[r2SCAN] orthorhombic ScPtZn in No. 63, Pt_Sc^×, 36-atom cell: mean radial shift ⟨Δr⟩ of the defect's first neighbours (negative if inward) = -0.027 Å, displacement d_max of the most displaced host atom = 0.135 Å
[HSE06] cubic IrCuAl2 in No. 225, Zn_Al, 1 in 16: substitution energy E_sub = 0.8 eV
[PBEsol+D3(BJ)] monoclinic SnSiGeSe6 in No. 5: calculated electronic band gap = 1.2 eV
[PBEsol] orthorhombic Pd8AuSn2 in No. 71, Va_Pd^× (next to 2 Au, 8 Pd and 2 Sn), 33-atom cell: N(E) within ~0.4 eV of EF = 0.471 states/eV per atom